At the r2SCAN level, MoBeB in Pmmm shows a magnetic moment of 0.00 μB per atom. According to r2SCAN, Ca₂WO₂N₂ in Imma has a mean atomic volume of 14.1 Å3/atom. According to r2SCAN, K₂Na₂Li₂Te₅ in Imm2 has a formation enthalpy of -0.97 eV per atom. According to r2SCAN, TlPaO₃ in Pm-3m has a calculated minimum direct energy gap of 3.31 eV. According to r2SCAN, KAlTiO₄ in Pnn2 has a formation enthalpy of -3.05 eV per atom. According to r2SCAN+rVV10, CsSeCN in P4mm has a theoretical density of 3.37 g/cm3, an energy relative to the most stable decomposition products of 174 meV atom⁻¹ and an E_coh of 4.42 eV per atom. At the r2SCAN level, MnWN2 in R3m shows a conduction-band density of states effective mass of 3.63 m_0, a smallest principal value of the conduction-band effective mass tensor of 0.63 m_0, an effective electron mass m_n* in the direction of largest mass of 2.29 m_0, an energy of the next band above the CBM at the same k-point, relative to the CBM of 0.69 eV, a DOS effective mass m_d* for holes of 1.07 m_0 and a m_h* along the lightest direction of 0.75 m_0. According to r2SCAN, LaThP₂ in R-3m has a magnetic moment of 0.00 μB per atom.